formula & symmetry & theory & remark & formation energy [eV/atom] & expt. \\
\hline
Ni2Ge & P63/mmc & RPA@r2SCAN & - & -0.23 & Ni2Ge (Pnma): formation enthalpy -110.1 kJ/mol \\
CdPb$_{2}$SnTe$_{4}$ & P2/m & AM05 & doubtful: it includes the strain energy of another functional's geometry & -0.31 & - \\
Mg$_{2}$IrCu$_{3}$ & R$\bar{3}$m & SevenNet-0 (machine-learned potential) & - & -0.25 & - \\
CaZr2Ir2 & I4/mmm & rev-vdW-DF2 & - & -0.70 & - \\
BaSr2Ga & P4/mmm & BLYP & - & -0.21 & - \\
Ba2CrNbO6 & Fm-3m & DFT (PBEsol) & not the ground state & -2.81 & - \\
MgZr$_{2}$Al & P4/mmm & DFT (PBEsol) & - & -0.20 & - \\
ZrPd$_{3}$B & Pm$\bar{3}$m & RPA@r2SCAN & - & -0.34 & - \\
LiNaAl2S4 & I-4 & WC & - & -1.29 & - \\
Pb$_{4}$GeS$_{4}$Se & R3m & DFT (PBEsol) & - & -0.49 & - \\
Ag$_{5}$In & P4/mmm & r2SCAN+SOC & - & 0.01 & - \\
BeHgCdTe$_{3}$ & Imm2 & SevenNet-0 (machine-learned potential) & - & -0.31 & - \\